Computed values

| Formula | Symmetry | System | Method | Result |
|---|---|---|---|---|
| TlSiP | R3m | - | HSEsol | calculated band-gap energy 0.50 eV |
| orthorhombic NbCo | Pmma, No. 51 | - | PBEsol+SOC | near-Fermi-level density of states (DOS, window half-width ≈ 0.2 eV) 1.076 states/eV per atom |
| delafossite LaCuO2 | R-3m | +0.8% biaxial strain in the (10-10) plane | DD-r2SCANH+SOC | calculated E_g^dir 4.570 eV |
| orthorhombic Na2ZnBr4 | Cmmm, No. 65 | - | r2SCAN+D3(BJ) | calculated band-gap energy 3.82 eV |
| monoclinic InNbP2O8 | C2/m, No. 12 | at 9 GPa | DFT-r2SCAN | calculated E_g^dir 0.590 eV |
| monoclinic Pd3Cu7 | C2/m, No. 12 | uniaxial [001] strain of -1.2% | DFT-HSE06 | average volume per atom 12.9 Å³ per atom |
| hexagonal Fe6InGaB | P-6, No. 174 | FM | HISS | near-Fermi-level density of states (DOS, window half-width ≈ 0.2 eV) 0.178 states/eV per atom; spin polarization near the Fermi level -1.54 %; highest spin moment of any atom 3.040 μ_B |
| orthorhombic Ta2MoGe2Si4 | C222, No. 21 | - | DFT-r2SCAN | density ρ 9.024 g/cm³; mean nearest-neighbor separation 2.559 Å; unit-cell parameter a 4.775 Å; b-axis length 8.380 Å; c-axis lattice parameter 6.580 Å; average nearest-neighbor distance at the 10-coordinate Ta site 2.714 Å |